Calculated properties

B1 C1 Hf4 (I41md, tetragonal) | r²SCAN | density ρ: 11.89 g/cm³ | mean nearest-neighbor separation: 2.290 Å | lattice parameter a: 7.739 Å | lattice parameter c: 6.873 Å | B-site bond length averaged over the 6 nearest neighbours: 2.344 Å